Calculated properties

Task: estimate the WC result for W3MoGe3Si5 (space group P4mm, No. 99) (+1.2% biaxial strain parallel to (001)).
Answer: calculated band gap 0.00 eV